1. tetragonal titanium aluminide [#123], randomly distributed Ti_Al substitutional defects, 5.9 defects per 100 lattice sites, i.e. 12% of the Al sublattice: DFT-PBEsol theoretical density 4.04 g/cm^3, relative volume difference from the pristine crystal with the same number of sites (uncertain by 0.5 percentage points or more) 0.7 %
2. Pca2₁ ZrO2 with In on 6.25% and Nb on 6.25% of the cation sites, zero pressure, one Zr28In2Nb2O64 SQS: r2SCAN+rVV10 calculated density 6.129 g/cm^3, effective polar phonon wavenumber 303 cm⁻¹
3. tetragonal tungsten disilicide [#139], randomly distributed W_Si substitutional defects, 12.2 defects per 100 lattice sites, i.e. 18% of the Si sublattice: DFT-PBEsol (remark: a cell changed shape, which a film might not allow) theoretical density 11.8 g/cm^3, relative volume difference from the pristine crystal with the same number of sites (uncertain by 0.5 percentage points or more) 4.7 %
4. monoclinic Hf0.5Zr0.5O2, space group P21/c, with Y on 12.5% and W on 6.25% of cation sites, zero pressure, one Hf13Zr13Y4W2O64 SQS: r2SCAN+rVV10 calculated density 7.784 g/cm^3, effective polar phonon wavenumber 334 cm⁻¹
5. Nb2O5, amorphous phase: r2SCAN+rVV10 (remark: a learned potential made the glass) ρm 4.68 g/cm^3
6. Mg-doped wurtzite BeO with Mg on 8.33% of cation sites, zero pressure, one Be44Mg4O48 SQS: r2SCAN+rVV10 calculated density 3.042 g/cm^3, effective polar phonon wavenumber perpendicular to c 689 cm⁻¹, effective frequency of polar phonons polarised along c 638 cm⁻¹
7. Ni55W45, amorphous phase, spin-degenerate calculation: RPBE on rescaled r2SCAN cells (remark: not checked against measurements; a learned potential made the glass) ρm 14.12 g/cm^3
8. cubic rhodium aluminide [#221], randomly distributed Al_Rh substitutional defects, 11.8 defects per 100 lattice sites, i.e. 24% of the Rh sublattice: DFT-PBEsol (remark: a cell changed shape, which a film might not allow) theoretical density 6.75 g/cm^3, relative volume difference from the pristine crystal with the same number of sites (uncertain by 0.5 percentage points or more) 5.0 %
9. polar orthorhombic (Pca21) HfO2, (001) film, equibiaxial strain +1% (tensile positive): r2SCAN+rVV10 calculated density 10.413 g/cm^3, effective polar phonon wavenumber 300 cm⁻¹
10. solid Zn(C13H30N3S)2 (C13H30N3S has SMILES CC(C)(C)N=S(C)(=NC(C)(C)C)[N-]C(C)(C)C), molecular crystal, C2/c, Z = 2 (primitive cell), ordered model of the disordered structure: rev-vdW-DF2 crystal density 1.217 g/cm^3, unit cell dimension along the unique axis 8.728 Å
11. strontium-doped ZrO2 in the polar Pca2_1 phase, Sr on 3.12% of cation sites with compensating V_O on 1.56% of O sites, (111) film, εxx = εyy = +3%, single SQS cell (Zr31SrO63): r2SCAN+rVV10 calculated density 5.780 g/cm^3, effective polar phonon wavenumber 249 cm⁻¹
12. barium-doped Hf0.5Zr0.5O2 in the polar Pca2_1 phase, Ba on 3.12% of cation sites with compensating V_O on 1.56% of O sites, (001) film, εxx = εyy = +3%, single SQS cell (Zr16Hf15BaO63): r2SCAN+rVV10 calculated density 7.754 g/cm^3, effective polar phonon wavenumber 262 cm⁻¹
13. solid C9H27Ge3P (SMILES [CH3][Ge]([CH3])([CH3])[P]([Ge]([CH3])([CH3])[CH3])[Ge]([CH3])([CH3])[CH3]), molecular crystal, sp. gr. P21/c, Z(primitive) = 4, assumed isotypic with the Si analogue: rev-vdW-DF2 crystal density 1.548 g/cm^3, unit cell dimension along the unique axis 14.991 Å
14. solid In2(C6H14NO)2(Me)4 (C6H14NO has SMILES CNCC(C)(C)C[O-]), molecular crystal, sp. gr. P21/c, Z(primitive) = 2, assumed isotypic with the Al analogue: rev-vdW-DF2 crystal density 1.554 g/cm^3, unit cell dimension along the unique axis 12.349 Å
15. tetragonal (P42/nmc) ZrO2 with Al on 6.25% of the cation sites and compensating vacancies on 1.56% of the O sites, clamped to the polar phase's (111) plane at -1% biaxial strain, in its own lowest orientation, one quasi-random Zr30Al2O63 cell: r2SCAN+rVV10 calculated density 5.905 g/cm^3, effective polar phonon wavenumber 209 cm⁻¹
16. tetragonal molybdenum disilicide [#139], randomly distributed B_Si substitutional defects, 3.2 defects per 100 lattice sites, i.e. 5% of the Si sublattice: DFT-PBEsol theoretical density 6.36 g/cm^3, relative volume difference from the pristine crystal with the same number of sites (uncertain by 0.5 percentage points or more) -1.4 %
17. NiSi2 [Fm-3m], randomly placed interstitial N atoms, 5.8 per 100 lattice sites: DFT-PBEsol (remark: not fully relaxed) theoretical density 4.76 g/cm^3, relative volume difference from the pristine crystal with the same number of sites (uncertain by 0.5 percentage points or more) 4.5 %
18. tetragonal ZrO2 in P42/nmc with Gd at 12.5% and Si at 6.25% of the cation sites and O vacancies at 3.12% of the O sites for charge neutrality, zero pressure, one Zr26Gd4Si2O62 SQS: r2SCAN+rVV10 (remark: the tetragonal cell is distorted, and is tetragonal only on average) calculated density 6.194 g/cm^3, effective polar phonon wavenumber 259 cm⁻¹
19. vacancy-compensated N-doped ZrO2 (monoclinic, P21/c) with 3.12% N on anion sites and 1.56% vacancies on O sites, epitaxially constrained to the polar phase's +2% biaxially strained (001) plane, in its own most stable orientation, Zr32O61N2 cell: r2SCAN+rVV10 calculated density 5.767 g/cm^3, effective polar phonon wavenumber 351 cm⁻¹
20. solid Nb(NtBu)(NMe2)3, molecular crystal, space group R-3, 2 formula units per primitive cell, an ordered model of a disordered crystal: rev-vdW-DF2 crystal density 1.288 g/cm^3, lattice constant a 11.196 Å, lattice constant c 21.115 Å, lowest optical phonon frequency ω_opt(Γ) 36 cm⁻¹
21. hexagonal palladium silicide [#189], randomly located palladium vacancy defects (V_Pd), 12.2 defects per 100 lattice sites, i.e. 18% of the Pd sublattice: DFT-PBEsol (remark: a cell changed shape, which a film might not allow) theoretical density 8.58 g/cm^3, relative volume difference from the pristine crystal with the same number of sites (uncertain by 0.5 percentage points or more) -6.0 %
22. solid Al2(tBu)4(N2H4)(N2H2), molecular crystal, SG C2/c, 2 f.u./primitive cell: rev-vdW-DF2 crystal density 1.092 g/cm^3, unit cell dimension along the unique axis 5.751 Å
23. La-doped wurtzite GaN with La on 8.33% of cation sites, (0001) film, εxx = εyy = -2%, single SQS cell (Ga44La4N48): r2SCAN+rVV10 calculated density 6.371 g/cm^3, effective polar phonon wavenumber perpendicular to c 522 cm⁻¹, effective frequency of polar phonons polarised along c 495 cm⁻¹
24. tetragonal (P42/nmc) Hf0.5Zr0.5O2:Sm with Sm at a cation-site fraction of 6.25% and compensating V_O at an O-site fraction of 1.56%, zero pressure, one Hf15Zr15Sm2O63 SQS: r2SCAN+rVV10 (remark: the tetragonal cell is distorted, and is tetragonal only on average) calculated density 8.228 g/cm^3, effective polar phonon wavenumber 229 cm⁻¹
25. Hf0.5Zr0.5O2 in the monoclinic P21/c phase with cation-site fractions of 12.5% Al and 6.25% Ti and a compensating O-site vacancy fraction of 3.12%, zero pressure, one Hf13Zr13Al4Ti2O62 SQS: r2SCAN+rVV10 calculated density 7.251 g/cm^3, effective polar phonon wavenumber 346 cm⁻¹
26. P21/c monoclinic HfO2 doped with Ce on 6.25% of cation sites, dopants filling adjacent cation planes in turn, planes normal to b of the polar phase, Hf30Ce2O64 supercell, zero stress: r2SCAN+rVV10 calculated density 9.955 g/cm^3, effective polar phonon wavenumber 338 cm⁻¹
27. magnesium-doped ZrO2 in the polar Pca2_1 phase, Mg on 3.12% of cation sites with compensating V_O on 1.56% of O sites, (111) film, εxx = εyy = +3%, single SQS cell (Zr31MgO63): r2SCAN+rVV10 (remark: the polar phase is strongly distorted) calculated density 5.734 g/cm^3, effective polar phonon wavenumber 249 cm⁻¹
28. magnesium- and germanium-codoped wurtzite AlN, with 16.7% and 16.7% of cation sites occupied, respectively, zero pressure, one Al32Mg8Ge8N48 SQS: r2SCAN+rVV10 calculated density 3.695 g/cm^3, effective polar phonon wavenumber perpendicular to c 629 cm⁻¹, effective frequency of polar phonons polarised along c 587 cm⁻¹
29. solid Ga3(CH4N)3H6 (CH4N has SMILES C[NH-]), molecular crystal, space group Pna21, 4 formula units per primitive cell: rev-vdW-DF2 crystal density 1.819 g/cm^3, smallest lattice constant 5.274 Å, second-smallest lattice parameter, median(a, b, c) 8.615 Å, largest of the lattice parameters a, b and c 24.548 Å
30. Pca21-phase HfO2 doped with 12.5% Gd and 6.25% Si (cation-site basis) and containing 3.12% compensating O vacancies (O-site basis), zero pressure, one Hf26Gd4Si2O62 SQS: r2SCAN+rVV10 (remark: the polar phase is strongly distorted) calculated density 9.586 g/cm^3, effective polar phonon wavenumber 219 cm⁻¹
31. solid Ga2(C7H10NO)2(Me)4 (C7H10NO has SMILES [O-]N=C1CC2CCC1C2), molecular crystal, SG C2/c, 2 f.u./primitive cell: rev-vdW-DF2 crystal density 1.499 g/cm^3, unit cell dimension along the unique axis 8.204 Å
32. Sc-doped wurtzite GaN with Sc on 16.7% of cation sites, (0001) film, εxx = εyy = +3%, single SQS cell (Ga40Sc8N48): r2SCAN+rVV10 calculated density 5.416 g/cm^3, effective polar phonon wavenumber perpendicular to c 507 cm⁻¹, effective frequency of polar phonons polarised along c 460 cm⁻¹